{"formula": "In2GeS4", "sg": "Pnma", "case": "(100) surface, ending in S over Ge, from the bulk band edges", "xc": "HSE06", "ionization potential (IP) [eV]": 6.10}
{"formula": "anti-K2NiF4-type Ca₄P₂O", "case": "(103) slab, outermost layer half a plane of Ca, subsurface P, from the bulk band edges", "xc": "r²SCAN", "ionization potential (IP) [eV]": 2.22}
{"formula": "Cu₃GaAl₂Se₆", "sg": "C2", "case": "(112̄) slab, outermost layer 3 Cu, subsurface 3 Se, 3 Cu, 3 Se and 3 Al, from the bulk band edges", "xc": "HSE06", "ionization potential (IP) [eV]": 5.73}
{"formula": "KZnPO4", "sg": "Pna21", "case": "(100) surface, ending in half a plane of K over O, Zn, PO, 2 O, 2 O, PO, Zn, O, 2 K and O, from the bulk band edges", "xc": "HSE06", "ionization potential (IP) [eV]": 6.79}
{"formula": "WMo₂O₆", "sg": "P4₂/mnm", "case": "(100) slab, outermost layer O, subsurface 2 O, from the bulk band edges", "xc": "HSE06", "ionization potential (IP) [eV]": 6.36}
{"formula": "orthorhombic Y2TiO5", "sg": "Pnma", "case": "(210) surface, ending in 4 O over O, from the bulk band edges", "xc": "r²SCAN", "ionization potential (IP) [eV]": 6.56}
{"formula": "PbGe(PO4)2", "sg": "C2/c", "case": "(100) surface, ending in half a plane of Pb over O, from the bulk band edges", "xc": "r²SCAN", "ionization potential (IP) [eV]": 6.23}
{"formula": "Ag2In2TeS3", "sg": "C2", "case": "(20-1) surface, ending in S over In, from the bulk band edges", "xc": "r2SCAN+rVV10", "ionization potential (IP) [eV]": 5.72}
{"formula": "O3-NaCrO2", "sg": "R-3m", "case": "(10-14) surface, ending in O over NaCr, from the bulk band edges", "xc": "HSE06", "ionization potential (IP) [eV]": 5.08}
{"formula": "TiP₂S₆", "sg": "Fdd2", "case": "(100) slab, outermost layer half a plane of S, subsurface S, P, 2 S, Ti, half a plane of S and S, from the bulk band edges", "xc": "HSE06", "ionization potential (IP) [eV]": 7.15}
{"formula": "melilite-type Sr₂MnGe₂O₇", "case": "(101) slab, outermost layer O (out of GeO₂), subsurface Sr, O, GeO (out of GeO₂) and O, from the bulk band edges", "xc": "r2SCAN+U", "ionization potential (IP) [eV]": 4.88}
{"formula": "lanthanum(III) molybdate", "sg": "C2/c", "case": "(010) slab, outermost layer 2 O, subsurface 4 O, from the bulk band edges", "xc": "r²SCAN", "ionization potential (IP) [eV]": 8.08}
{"formula": "stibnite diantimony trisulfide", "case": "(100) slab, outermost layer S, subsurface Sb, from the bulk band edges", "xc": "r2SCAN+rVV10", "ionization potential (IP) [eV]": 5.60}
{"formula": "MgZrN₂", "sg": "I4₁/amd", "case": "(001) slab, outermost layer N, subsurface MgZr, from the bulk band edges", "xc": "r²SCAN", "ionization potential (IP) [eV]": 4.37}
{"formula": "Hg₂CdZnS₄", "sg": "I4̄2m", "case": "(110) slab, outermost layer CdZnS₂, subsurface S, from the bulk band edges", "xc": "HSE06", "ionization potential (IP) [eV]": 6.27}
{"formula": "Sr5TeSe4", "sg": "I4/m", "case": "(001) surface, ending in Sr5TeSe4 over Sr5TeSe4, from the bulk band edges", "xc": "HSE06", "ionization potential (IP) [eV]": 5.01}